DFT results

r2SCAN meta-GGA gives Sn4CGe3 (P3m1) an enthalpy of formation of 0.44 eV atom⁻¹.

MS2 predicts that tetragonal Ga$_2$Y$_2$Ge$_2$N (I4/mmm, No. 139) (remark: doubtful: it includes the strain energy of another functional's geometry) has an enthalpy of formation of -0.58 eV atom⁻¹.

HSE06 hybrid DFT predicts that orthorhombic GaLa$_2$Te (Cmcm, No. 63) has an enthalpy of formation of -1.26 eV atom⁻¹.

HSE06 hybrid DFT gives hexagonal GaMn$_6$ZrGe$_5$ (P-6m2, No. 187) (remark: doubtful) an enthalpy of formation of -0.15 eV atom⁻¹.

SevenNet-l3i5 (machine-learned potential) gives cubic Fe$_7$MnTa$_4$Hf$_4$ (P-43m, No. 215) an enthalpy of formation of -0.30 eV atom⁻¹.

DFT (PBEsol) predicts that tetragonal PdAuSc (P4/mmm, No. 123) has an enthalpy of formation of -0.82 eV atom⁻¹.

r2SCAN meta-GGA predicts that orthorhombic Sn$_8$AuNi (C222, No. 21) has an enthalpy of formation of 0.01 eV atom⁻¹.

MS0 gives PdNi2CuIn2 (Cmmm) (remark: doubtful: it includes the strain energy of another functional's geometry) an enthalpy of formation of -0.01 eV atom⁻¹.

DFT (PBEsol) predicts that tetragonal Np$_2$Te$_5$ (P4$_2$/nmc, No. 137) has an enthalpy of formation of -0.44 eV atom⁻¹.

DFT (PBEsol) gives tetragonal Zn$_2$Ni$_4$HfGe (P4/mmm, No. 123) an enthalpy of formation of -0.34 eV atom⁻¹.

r2SCAN+D3(BJ) predicts that hexagonal NbW$_3$Se$_8$ (P-6m2, No. 187) has an enthalpy of formation of -0.70 eV atom⁻¹.

r2SCAN+SOC gives trigonal Sn$_2$Rh$_2$YMg (P-3m1, No. 164) an enthalpy of formation of -0.72 eV atom⁻¹.

r2SCAN meta-GGA predicts that orthorhombic Ga$_2$InCuLa (Imm2, No. 44) has an enthalpy of formation of -0.56 eV atom⁻¹.

DFT (PBEsol) predicts that tetragonal lead orthogermanate (I4/mmm, No. 139) has an enthalpy of formation of -1.36 eV atom⁻¹.

r2SCAN+D3(BJ) predicts that rhombohedral RhCu$_2$Cl$_6$ (R-3, No. 148) has an enthalpy of formation of -0.75 eV atom⁻¹.

MACE-MPA-0 (machine-learned potential) predicts that orthorhombic PbSrCu$_2$Lu$_2$Se$_6$ (Amm2, No. 38) has an enthalpy of formation of -1.27 eV atom⁻¹.

DFT (PBEsol) gives monoclinic Ni$_2$Pt$_5$Co$_2$Ru (P2/m, No. 10) an enthalpy of formation of -0.04 eV atom⁻¹.

DFT (PBEsol) gives Mn2Se3 (R-3c) an enthalpy of formation of -0.42 eV atom⁻¹.

PET-OMAD-S (machine-learned potential) gives Ba2PtCu (Amm2) an enthalpy of formation of -0.36 eV atom⁻¹.

SevenNet-l3i5 (machine-learned potential) predicts that Li2UO4 (Cmmm) has an enthalpy of formation of -2.65 eV atom⁻¹. In experiments on Li2UO4 (Pnma), the formation enthalpy is -1967.4 kJ/mol (298.15 K, solution calorimetry).

vdW-DF-cx predicts that trigonal ordered ZrS$_{1.5}$Se$_{0.25}$Te$_{0.25}$ (P3m1, No. 156) (remark: doubtful: it includes the strain energy of another functional's geometry) has an enthalpy of formation of -1.70 eV atom⁻¹.

BEEF-vdW gives rhombohedral CaSrNI (R-3m, No. 166) an enthalpy of formation of -1.24 eV atom⁻¹.

PET-OMat-S (machine-learned potential) predicts that hexagonal Pt$_2$Ge$_3$ (P6$_3$/mmc, No. 194) has an enthalpy of formation of -0.39 eV atom⁻¹.

PET-OMat-S (machine-learned potential) gives orthorhombic ordered Zr$_{0.75}$Ti$_{0.25}$Se$_2$ (Cmmm, No. 65) an enthalpy of formation of -1.13 eV atom⁻¹.